DFT results

With r2SCAN on HSE06 geometries, we obtain for a Ga substitutional on Si next to a C interstitial in 4H-carborundum (4H polytype, charge 0, spin 1/2, on the quasi-cubic site of Si, about Cs symmetry, nucleus: C with 4 Si at 1.86 to 1.90 Å, 3.02 Å from the atom with the most spin, mean of 2 alike) a net unpaired spin inside the atomic Voronoi polyhedron of 0.018 electrons. With HSE06, we obtain for a Ca substitutional on Hf next to a W substitutional on Hf in monoclinic hafnium(IV) oxide (charge -1, spin 1/2, about C1 symmetry, nucleus: Hf with 7 O at 2.04 to 2.23 Å, 3.41 Å from the atom with the most spin) a net unpaired spin inside the atomic Voronoi polyhedron of 0.006 electrons, an integrated s spin density inside the atomic PAW sphere of 0.001 electrons and an atomic d spin population ρd (PAW sphere) of 0.005 electrons.